Crystal & Space group & System & Theory & Remark & Result & experiment \\
\hline
cinnabar-phase cadmium(II) telluride & - & zinc dopant on a cadmium site, 1/12 substitution & HSE06 & - & calculated widest DOS gap near the Fermi level EF 0.902 eV; calculated energy separation between the highest filled and lowest empty states 0.902 eV & undoped CdTe (F-43m): band gap 1.45 eV (bulk) \\
Sr5AgO6 & C2/m & - & MACE-MPA-0 (machine-learned potential) & - & lowest ω_opt(Γ) (< 0 if imaginary) 57.43 1/cm & - \\
Ni3Pd2PtFe4(110) slab & P4mm & film thickness 3.7 Å & HSE06 & - & calculated band-gap energy 0.00 eV & - \\
PtMo12Ge3 & Pmmm & tin dopant on a germanium site (site 2 of 2), 1/6 substitution & PBEsol & - & ΔE_sub 0.99 eV & - \\
Ga7Ca2Ge & P-4m2 & neutral gallium vacancy (site 2 of 5), 30-atom host supercell & PBEsol & - & average outward displacement of the defect's nearest neighbors -0.286 angstrom; maximum host-atom displacement Δr_max 0.292 angstrom & - \\
WTi2(110) slab & I4/mmm & film thickness 13.5 Å & r²SCAN+SOC & - & vacuum work function 4.60 eV & - \\
OsLiF6 & R-3 & - & r²SCAN+rVV10 & doubtful: it relaxed to a cell whose proportions differ from the given one's by over 8% & maximum local spin moment 1.672 μB & - \\
TaLaBa2O6 & R-3 & yttrium dopant on a barium site, 12.5% Y doping & LDA & - & calculated widest DOS gap near the Fermi level EF 3.612 eV; calculated energy separation between the highest filled and lowest empty states 0.000 eV & - \\
LaMnRuP2 & I-4m2 & (100) surface, 10.0 Å film & LDA & - & DOS within ~0.2 eV of EF 0.868 states/eV per atom; degree of spin polarisation around EF -16.32 %; maximum local spin moment 1.962 μB & - \\
Al5In2As7 & Cm & neutral aluminum vacancy (site 5 of 5), vs. pure elements, 42 atoms/cell & LDA & doubtful: it includes the strain energy of another functional's geometry & ΔEf 4.07 eV & - \\
PdMg5 & P4/mmm & neutral magnesium-on-palladium antisite, 24-atom host supercell & HSEsol & - & DOS within ~0.4 eV of EF 0.335 states/eV per atom & - \\
4H-GeC & P63mc & neutral Ge-on-C antisite (site 1 of 2), 32-atom cell, C-rich & SevenNet-l3i5 (machine-learned potential) & - & ΔEf 1.19 eV & - \\
InSnSbTe4 & R3m & sheet, 1-layer & r²SCAN+rVV10 & doubtful & electron affinity χ 4.95 eV & - \\
AlIr2Mg2 & Immm & - & HSE12s & - & calculated band-gap energy 0.00 eV & - \\
RhMo2Ti2 & I4/mmm & - & vdW-DF & - & DOS within ~0.2 eV of EF 0.482 states/eV per atom & - \\
Ca2SnO4 (dicalcium stannate) & Pbam & tungsten dopant on a tin site, 1/4 substitution & PBEsol & doubtful & total magnetic moment per cell 0.125 μB; maximum local spin moment 0.079 μB & - \\